Computed values

Rb3Cl2Br (#187) (-2.4% uniaxial strain along [0001]) was studied in PBE, where its mean lateral strain ε_lat equals 0.656 %. Within PBEsol, CdCrSe2 (#160) (+2% uniaxial strain along [11-20]) is found to have a mean lateral strain ε_lat of -0.864 %.